Relaxed structures from a DFT study of the etch step *NiBr + *Br → NiBr2(g) (the Ni is an adatom, and takes Br from the terrace) on Ni(111) with 1.2 Br per nm² on its terrace

They can include metastable forms and reference structures, such as a clean host or a free molecule. Learned potentials proposed many of the starting structures, and made any amorphous part.

A slab (Br2Ni65, net moment 50.9 μB), relaxed in r2SCAN+rVV10 with the first 32 atoms held:
67
Lattice="9.8011 0 0 -4.9006 8.488 0 0 0 20" pbc="T T F"
Ni 0 1.415 6
Ni 2.45 1.415 6
Ni 4.901 1.415 6
Ni 7.351 1.415 6
Ni -1.225 3.537 6
Ni 1.225 3.537 6
Ni 3.675 3.537 6
Ni 6.126 3.537 6
Ni -2.45 5.659 6
Ni 0 5.659 6
Ni 2.45 5.659 6
Ni 4.901 5.659 6
Ni -3.675 7.781 6
Ni -1.225 7.781 6
Ni 1.225 7.781 6
Ni 3.675 7.781 6
Ni 1.225 0.707 8.001
Ni 3.675 0.707 8.001
Ni 6.126 0.707 8.001
Ni 8.576 0.707 8.001
Ni 0 2.829 8.001
Ni 2.45 2.829 8.001
Ni 4.901 2.829 8.001
Ni 7.351 2.829 8.001
Ni -1.225 4.951 8.001
Ni 1.225 4.951 8.001
Ni 3.675 4.951 8.001
Ni 6.126 4.951 8.001
Ni -2.45 7.073 8.001
Ni 0 7.073 8.001
Ni 2.45 7.073 8.001
Ni 4.901 7.073 8.001
Ni 0.001 0.001 9.989
Ni 2.46 0.001 10.002
Ni 4.907 0.002 9.996
Ni 7.35 0.014 10.027
Ni -1.227 2.13 10.002
Ni 1.228 2.119 9.976
Ni 3.683 2.135 10.018
Ni 6.132 2.124 9.996
Ni -0.017 4.24 10.011
Ni 2.464 4.237 9.981
Ni 4.908 4.227 10.044
Ni 7.354 4.236 9.998
Ni -1.221 6.359 9.981
Ni 1.224 6.36 9.975
Ni 3.681 6.361 9.969
Ni 6.131 6.355 9.997
Ni 1.211 3.517 11.92
Ni 2.46 5.691 11.922
Ni 0.029 1.387 11.955
Ni 2.447 1.396 11.978
Ni 4.883 1.385 11.969
Ni 7.354 1.366 12.02
Ni 6.106 3.554 12.012
Ni -2.44 5.691 11.965
Ni 0.016 5.667 11.998
Ni 4.907 5.679 11.969
Ni -3.67 7.777 11.983
Ni -1.219 7.771 11.981
Ni 1.22 7.764 11.999
Ni 3.69 7.771 11.968
Ni 3.667 3.538 12.11
Ni -1.187 3.56 12.052
Ni 1.461 4.818 13.766
Br 7.339 2.806 13.978
Br 3.321 3.666 14.542

A slab (Br2Ni65, net moment 50.9 μB), relaxed in r2SCAN+rVV10 with the first 32 atoms held:
67
Lattice="9.8011 0 0 -4.9006 8.488 0 0 0 20" pbc="T T F"
Ni 0 1.415 6
Ni 2.45 1.415 6
Ni 4.901 1.415 6
Ni 7.351 1.415 6
Ni -1.225 3.537 6
Ni 1.225 3.537 6
Ni 3.675 3.537 6
Ni 6.126 3.537 6
Ni -2.45 5.659 6
Ni 0 5.659 6
Ni 2.45 5.659 6
Ni 4.901 5.659 6
Ni -3.675 7.781 6
Ni -1.225 7.781 6
Ni 1.225 7.781 6
Ni 3.675 7.781 6
Ni 1.225 0.707 8.001
Ni 3.675 0.707 8.001
Ni 6.126 0.707 8.001
Ni 8.576 0.707 8.001
Ni 0 2.829 8.001
Ni 2.45 2.829 8.001
Ni 4.901 2.829 8.001
Ni 7.351 2.829 8.001
Ni -1.225 4.951 8.001
Ni 1.225 4.951 8.001
Ni 3.675 4.951 8.001
Ni 6.126 4.951 8.001
Ni -2.45 7.073 8.001
Ni 0 7.073 8.001
Ni 2.45 7.073 8.001
Ni 4.901 7.073 8.001
Ni -1.217 2.12 9.996
Ni 1.238 2.115 9.982
Ni 3.676 2.119 9.983
Ni 6.124 2.137 10.027
Ni -2.451 4.244 9.991
Ni 0.001 4.246 9.976
Ni 4.907 4.246 9.991
Ni 2.459 4.251 9.987
Ni 3.684 6.345 10.048
Ni -3.673 6.361 9.995
Ni -1.228 6.358 10.026
Ni 1.243 6.357 10.006
Ni -4.894 8.479 9.995
Ni -2.446 8.484 9.98
Ni 0.007 8.485 9.989
Ni 2.455 8.482 9.986
Ni 1.197 3.51 11.915
Ni 3.682 3.503 11.932
Ni 0.005 1.405 12
Ni 2.456 1.41 12.008
Ni 4.9 1.396 11.999
Ni 7.361 1.399 11.979
Ni -1.203 3.512 11.955
Ni 6.135 3.493 12.016
Ni -2.406 5.68 12.01
Ni 0.004 5.66 11.974
Ni 4.892 5.676 12.01
Ni -3.667 7.815 11.964
Ni -1.216 7.796 11.974
Ni 1.227 7.791 11.97
Ni 3.678 7.795 11.979
Ni 2.446 5.656 12.106
Ni 2.405 3.074 13.776
Br 6.181 4.952 13.964
Br 2.181 5.268 14.52

A slab (Br2Ni65, net moment 51 μB), relaxed in r2SCAN+rVV10 with the first 32 atoms held:
67
Lattice="9.8011 0 0 -4.9006 8.488 0 0 0 20" pbc="T T F"
Ni 0 1.415 6
Ni 2.45 1.415 6
Ni 4.901 1.415 6
Ni 7.351 1.415 6
Ni -1.225 3.537 6
Ni 1.225 3.537 6
Ni 3.675 3.537 6
Ni 6.126 3.537 6
Ni -2.45 5.659 6
Ni 0 5.659 6
Ni 2.45 5.659 6
Ni 4.901 5.659 6
Ni -3.675 7.781 6
Ni -1.225 7.781 6
Ni 1.225 7.781 6
Ni 3.675 7.781 6
Ni 1.225 0.707 8.001
Ni 3.675 0.707 8.001
Ni 6.126 0.707 8.001
Ni 8.576 0.707 8.001
Ni 0 2.829 8.001
Ni 2.45 2.829 8.001
Ni 4.901 2.829 8.001
Ni 7.351 2.829 8.001
Ni -1.225 4.951 8.001
Ni 1.225 4.951 8.001
Ni 3.675 4.951 8.001
Ni 6.126 4.951 8.001
Ni -2.45 7.073 8.001
Ni 0 7.073 8.001
Ni 2.45 7.073 8.001
Ni 4.901 7.073 8.001
Ni 2.46 0.01 10.028
Ni -1.221 2.129 9.991
Ni 1.236 2.109 9.976
Ni 3.678 2.127 10.004
Ni 6.125 2.142 10.02
Ni 2.465 4.241 9.974
Ni 4.892 4.237 10.029
Ni 7.346 4.249 9.995
Ni -0.002 4.252 9.972
Ni -3.669 6.356 9.994
Ni -1.234 6.353 10.015
Ni 1.228 6.358 9.983
Ni 3.7 6.35 10.009
Ni -4.894 8.481 9.989
Ni 0.007 8.486 9.992
Ni 2.451 8.481 9.993
Ni 1.176 3.517 11.875
Ni -0.013 1.399 11.963
Ni 2.448 1.406 12.042
Ni 4.924 1.385 11.969
Ni 7.362 1.398 11.979
Ni -1.204 3.518 11.975
Ni 3.653 3.525 12.048
Ni 6.138 3.496 12.017
Ni -2.398 5.68 12.014
Ni 0.03 5.661 12.016
Ni 2.456 5.684 11.953
Ni 4.877 5.687 12.021
Ni -3.672 7.806 11.973
Ni -1.202 7.78 11.982
Ni 1.232 7.774 11.996
Ni 3.673 7.79 11.973
Ni 1.479 4.695 13.763
Br 6.166 4.969 13.963
Br 2.864 2.837 14.326

A slab (Br2Ni65, net moment 50.9 μB), relaxed in r2SCAN+rVV10 with the first 32 atoms held:
67
Lattice="9.8011 0 0 -4.9006 8.488 0 0 0 22.5" pbc="T T F"
Ni 0 1.415 6
Ni 2.45 1.415 6
Ni 4.901 1.415 6
Ni 7.351 1.415 6
Ni -1.225 3.537 6
Ni 1.225 3.537 6
Ni 3.675 3.537 6
Ni 6.126 3.537 6
Ni -2.45 5.659 6
Ni 0 5.659 6
Ni 2.45 5.659 6
Ni 4.901 5.659 6
Ni -3.675 7.781 6
Ni -1.225 7.781 6
Ni 1.225 7.781 6
Ni 3.675 7.781 6
Ni 1.225 0.707 8.001
Ni 3.675 0.707 8.001
Ni 6.126 0.707 8.001
Ni 8.576 0.707 8.001
Ni 0 2.829 8.001
Ni 2.45 2.829 8.001
Ni 4.901 2.829 8.001
Ni 7.351 2.829 8.001
Ni -1.225 4.951 8.001
Ni 1.225 4.951 8.001
Ni 3.675 4.951 8.001
Ni 6.126 4.951 8.001
Ni -2.45 7.073 8.001
Ni 0 7.073 8.001
Ni 2.45 7.073 8.001
Ni 4.901 7.073 8.001
Ni 0.001 0.001 9.989
Ni 2.46 0.002 10.003
Ni 4.907 0.002 9.996
Ni 7.351 0.014 10.027
Ni -1.227 2.13 10.002
Ni 1.228 2.119 9.976
Ni 3.683 2.135 10.018
Ni 6.132 2.124 9.997
Ni -0.017 4.24 10.011
Ni 2.464 4.237 9.981
Ni 4.908 4.227 10.045
Ni 7.354 4.236 9.998
Ni -1.22 6.359 9.982
Ni 1.224 6.36 9.975
Ni 3.681 6.361 9.969
Ni 6.131 6.355 9.997
Ni 1.211 3.516 11.92
Ni 2.46 5.692 11.921
Ni 0.029 1.387 11.956
Ni 2.447 1.395 11.978
Ni 4.883 1.385 11.969
Ni 7.354 1.366 12.02
Ni 6.107 3.554 12.012
Ni -2.44 5.691 11.965
Ni 0.018 5.666 11.999
Ni 4.907 5.68 11.97
Ni -3.669 7.776 11.984
Ni -1.219 7.771 11.982
Ni 1.22 7.764 11.999
Ni 3.69 7.771 11.968
Ni 3.666 3.538 12.111
Ni -1.187 3.56 12.051
Ni 1.474 4.811 13.766
Br 7.34 2.805 13.978
Br 3.329 3.656 14.546

A slab (Br2Ni65, net moment 50.9 μB), relaxed in r2SCAN+rVV10 with the first 32 atoms held:
67
Lattice="9.8011 0 0 -4.9006 8.488 0 0 0 22.5" pbc="T T F"
Ni 0 1.415 6
Ni 2.45 1.415 6
Ni 4.901 1.415 6
Ni 7.351 1.415 6
Ni -1.225 3.537 6
Ni 1.225 3.537 6
Ni 3.675 3.537 6
Ni 6.126 3.537 6
Ni -2.45 5.659 6
Ni 0 5.659 6
Ni 2.45 5.659 6
Ni 4.901 5.659 6
Ni -3.675 7.781 6
Ni -1.225 7.781 6
Ni 1.225 7.781 6
Ni 3.675 7.781 6
Ni 1.225 0.707 8.001
Ni 3.675 0.707 8.001
Ni 6.126 0.707 8.001
Ni 8.576 0.707 8.001
Ni 0 2.829 8.001
Ni 2.45 2.829 8.001
Ni 4.901 2.829 8.001
Ni 7.351 2.829 8.001
Ni -1.225 4.951 8.001
Ni 1.225 4.951 8.001
Ni 3.675 4.951 8.001
Ni 6.126 4.951 8.001
Ni -2.45 7.073 8.001
Ni 0 7.073 8.001
Ni 2.45 7.073 8.001
Ni 4.901 7.073 8.001
Ni 0.003 0 9.986
Ni 4.905 0 9.987
Ni -1.224 2.125 9.992
Ni 1.229 2.141 10.022
Ni 3.679 2.121 9.98
Ni 6.127 2.138 10.022
Ni 0.006 4.24 9.996
Ni 2.453 4.242 9.986
Ni 4.91 4.243 9.991
Ni 7.35 4.237 10.005
Ni -1.216 6.349 10.023
Ni 1.232 6.359 9.99
Ni 3.669 6.357 10.002
Ni 6.128 6.36 9.991
Ni -2.45 8.486 9.985
Ni 2.452 8.487 9.989
Ni 3.686 3.497 11.931
Ni 0.001 1.405 11.981
Ni 2.454 1.392 11.973
Ni 4.895 1.394 11.972
Ni 7.359 1.402 11.98
Ni -1.224 3.516 11.96
Ni 1.229 3.511 12.034
Ni -2.446 5.668 11.993
Ni -0.012 5.674 11.992
Ni 2.474 5.684 11.994
Ni 4.895 5.691 11.956
Ni -3.671 7.789 11.97
Ni -1.228 7.784 11.983
Ni 1.222 7.803 11.961
Ni 3.682 7.803 11.982
Ni 6.131 3.527 12.075
Ni 3.873 4.737 13.884
Br 1.543 4.838 14.174
Br 6.009 4.157 14.439

A slab (Br2Ni65, net moment 50.9 μB), relaxed in r2SCAN+rVV10 with the first 32 atoms held:
67
Lattice="9.8011 0 0 -4.9006 8.488 0 0 0 22.5" pbc="T T F"
Ni 0 1.415 6
Ni 2.45 1.415 6
Ni 4.901 1.415 6
Ni 7.351 1.415 6
Ni -1.225 3.537 6
Ni 1.225 3.537 6
Ni 3.675 3.537 6
Ni 6.126 3.537 6
Ni -2.45 5.659 6
Ni 0 5.659 6
Ni 2.45 5.659 6
Ni 4.901 5.659 6
Ni -3.675 7.781 6
Ni -1.225 7.781 6
Ni 1.225 7.781 6
Ni 3.675 7.781 6
Ni 1.225 0.707 8.001
Ni 3.675 0.707 8.001
Ni 6.126 0.707 8.001
Ni 8.576 0.707 8.001
Ni 0 2.829 8.001
Ni 2.45 2.829 8.001
Ni 4.901 2.829 8.001
Ni 7.351 2.829 8.001
Ni -1.225 4.951 8.001
Ni 1.225 4.951 8.001
Ni 3.675 4.951 8.001
Ni 6.126 4.951 8.001
Ni -2.45 7.073 8.001
Ni 0 7.073 8.001
Ni 2.45 7.073 8.001
Ni 4.901 7.073 8.001
Ni 2.455 0 9.988
Ni 4.903 0 9.989
Ni -1.221 2.14 10.021
Ni 1.229 2.12 9.978
Ni 3.678 2.137 10.02
Ni 6.128 2.125 9.992
Ni -2.444 4.241 9.996
Ni 0.002 4.242 9.986
Ni 2.461 4.242 9.991
Ni 4.899 4.237 10.007
Ni -3.663 6.35 10.021
Ni -1.218 6.36 9.99
Ni 1.219 6.357 10.003
Ni 3.677 6.359 9.989
Ni -4.899 8.485 9.985
Ni 2.453 8.487 9.985
Ni 1.234 3.498 11.923
Ni 0.005 1.393 11.971
Ni 2.446 1.395 11.97
Ni 4.908 1.406 11.978
Ni 7.352 1.404 11.979
Ni -1.224 3.509 12.034
Ni 6.123 3.519 11.961
Ni -2.462 5.675 11.991
Ni 0.026 5.683 11.997
Ni 2.446 5.689 11.96
Ni 4.905 5.672 11.985
Ni -3.676 7.785 11.982
Ni -1.226 7.804 11.961
Ni 1.232 7.802 11.981
Ni 3.68 7.787 11.969
Ni 3.68 3.535 12.082
Ni 1.426 4.717 13.877
Br -0.913 4.85 14.17
Br 3.519 4.029 14.469

A slab (Br2Ni65, net moment 51.1 μB), relaxed in r2SCAN+rVV10 with the first 32 atoms held:
67
Lattice="9.8011 0 0 -4.9006 8.488 0 0 0 22.5" pbc="T T F"
Ni 0 1.415 6
Ni 2.45 1.415 6
Ni 4.901 1.415 6
Ni 7.351 1.415 6
Ni -1.225 3.537 6
Ni 1.225 3.537 6
Ni 3.675 3.537 6
Ni 6.126 3.537 6
Ni -2.45 5.659 6
Ni 0 5.659 6
Ni 2.45 5.659 6
Ni 4.901 5.659 6
Ni -3.675 7.781 6
Ni -1.225 7.781 6
Ni 1.225 7.781 6
Ni 3.675 7.781 6
Ni 1.225 0.707 8.001
Ni 3.675 0.707 8.001
Ni 6.126 0.707 8.001
Ni 8.576 0.707 8.001
Ni 0 2.829 8.001
Ni 2.45 2.829 8.001
Ni 4.901 2.829 8.001
Ni 7.351 2.829 8.001
Ni -1.225 4.951 8.001
Ni 1.225 4.951 8.001
Ni 3.675 4.951 8.001
Ni 6.126 4.951 8.001
Ni -2.45 7.073 8.001
Ni 0 7.073 8.001
Ni 2.45 7.073 8.001
Ni 4.901 7.073 8.001
Ni 2.458 0.003 9.997
Ni 4.907 0.001 10.003
Ni -1.221 2.117 9.984
Ni 1.239 2.111 9.998
Ni 3.681 2.118 9.993
Ni 6.114 2.109 10.022
Ni -2.444 4.238 9.986
Ni 0.005 4.246 9.989
Ni 2.451 4.243 9.978
Ni 4.905 4.238 9.981
Ni -3.67 6.362 9.984
Ni -1.202 6.364 10.031
Ni 1.232 6.36 10
Ni 3.664 6.35 10.021
Ni -4.897 8.481 9.987
Ni 2.451 8.479 9.992
Ni 1.201 3.491 11.918
Ni 3.704 3.57 11.93
Ni -0.014 1.395 11.977
Ni 2.438 1.414 12.023
Ni 4.915 1.423 12.049
Ni 7.363 1.412 11.982
Ni -1.237 3.522 11.962
Ni 6.143 3.545 11.971
Ni 0.004 5.646 12.041
Ni -2.448 5.65 11.983
Ni 2.476 5.66 12.041
Ni 4.929 5.662 11.974
Ni -3.68 7.766 11.967
Ni -1.227 7.756 11.973
Ni 1.245 7.795 11.96
Ni 3.69 7.783 11.977
Ni 2.448 3.322 13.884
Br 3.648 1.371 14.264
Br 1.371 5.343 14.268
